Within transition-state theory on r2SCAN+rVV10, the reaction SiH2Cl2(g) → SiH2Cl* + Cl* (dissociative adsorption) at neighbouring atoms of two dimers in one row (bare Si and bare Si) on hydrogen-passivated (2×1) reconstruction of the silicon (001) surface, outside the reaction site (2.36 nm² supercell) (remark: this method missed its lab check on barriers) is found to have a log10 k_ads→TS (k in s⁻¹) at 800 °C of 10.3 and a log10 k_ads→TS (k in s⁻¹) at 1000 °C of 10.6.
The reaction O-SiH(NMe2)2* + O3 → O-Si(NMe2)2(OOOH)* (oxidant's insertion; following O-H* + SiH(NMe2)3 → O-SiH(NMe2)2* + HNMe2; the grafted Si is bonded to one O of the surface) on hydroxylated α-cristobalite SiO2(101) with 4.9 single silanols per nm² (1.63 nm² supercell) was studied in transition-state theory on HSE06-D3(BJ)//r2SCAN+rVV10 (remark: not checked against measurements; one determinant describes ozone poorly), where its log10 k_ads→TS (k in s⁻¹) at 300 °C equals 12.1.
Within transition-state theory on rev-vdW-DF2//r2SCAN+rVV10, the reaction AsH2C(CH3)3(g) → AsHC(CH3)3* + H* (dissociative adsorption) at the two atoms of one dimer (bare Ge and bare Ge) on hydrogen-passivated (2×1) reconstruction of the silicon (001) surface, outside the reaction site (2.36 nm² supercell) (remark: r2SCAN+rVV10 missed its lab check on barriers) is found to have a log10 k_ads→TS (k in s⁻¹) at 400 °C of 8.5, a log10 k_ads→TS (k in s⁻¹) at 600 °C of 9.5, a log10 k_ads→TS (k in s⁻¹) at 800 °C of 10.1 and a log10 k_ads→TS (k in s⁻¹) at 1000 °C of 10.5.
Within transition-state theory on rev-vdW-DF2//r2SCAN+rVV10, the reaction O-H* + HfCl4 → O-HfCl3* + HCl (first ligand exchange) on GaAs(110), with one OH on each top Ga and one H on each top As (1.35 nm² cell) (remark: r2SCAN+rVV10 missed its lab check on barriers; the products lie above the transition state) is found to have a log10 k_ads→TS (k in s⁻¹) at 100 °C of 7.5, a log10 k_ads→TS (k in s⁻¹) at 200 °C of 8.7, a log10 k_ads→TS (k in s⁻¹) at 300 °C of 9.4 and a log10 k_ads→TS (k in s⁻¹) at 400 °C of 9.9.